Q: What does r2SCAN+U give for Mn4B6O12Te (#217)?
A: The formation energy from the elements is -2.3 eV per atom.

Q: What does DFT (r2SCAN) give for PtV4N3 (P63/mmc) (no spin)?
A: The formation energy from the elements is -1.0 eV per atom.

Task: estimate the DFT (r2SCAN) result for the technetium silicide TcSi3 (#15).
Answer: formation energy from the elements -0.2 eV per atom

Task: estimate the DFT (r2SCAN) result for the Ti-Co-Pt compound TiCo2Pt (#123).
Answer: formation energy from the elements -0.5 eV per atom

Q: What does DFT (r2SCAN) give for the zinc scandium oxide ZnScO (#143)?
A: The formation energy from the elements is -2.2 eV per atom.

Task: estimate the DFT (r2SCAN) result for the Hf-Mo-Mn compound HfMo2Mn (#166).
Answer: formation energy from the elements -0.1 eV per atom

Task: estimate the DFT (r2SCAN) result for Ba4Mn2ScSbO10F (#109).
Answer: formation energy from the elements -2.8 eV per atom

Q: What does r2SCAN+rVV10 give for PtIrBr7 (Cmmm)?
A: The formation energy from the elements is 0.0 eV per atom.

Q: What does r2SCAN+U give for the niobium vanadium oxide Nb2VO5 (#9)?
A: The formation energy from the elements is -2.7 eV per atom.

Task: estimate the r2SCAN+rVV10 result for rutile-type ZrO2 (P42/mnm).
Answer: formation energy from the elements -3.7 eV per atom
As measured, ZrO2 (phase not stated) has a formation enthalpy of -1100.8 kJ/mol, or -3.803 eV/atom (298 K).

Q: What does r2SCAN+rVV10 give for AlSn2Se5F (#10)?
A: The formation energy from the elements is -1.0 eV per atom.

Task: estimate the r2SCAN+rVV10 result for ordered Mg0.5Cd0.5S (#65).
Answer: formation energy from the elements -1.2 eV per atom

Q: What does r2SCAN+rVV10 give for CaSiAs2S6 (#5)?
A: The formation energy from the elements is -0.8 eV per atom.

Q: What does r2SCAN+rVV10 give for the lanthanum iron telluride La2FeTe4 (#139)?
A: The formation energy from the elements is -1.3 eV per atom.

Task: estimate the r2SCAN+rVV10 result for the cobalt titanium molybdenum sulfide CoTiMoS6 (#6).
Answer: formation energy from the elements -0.9 eV per atom

Q: What does DFT (r2SCAN) give for the bismuth indium oxide BiInO3 (#62)?
A: The formation energy from the elements is -1.5 eV per atom.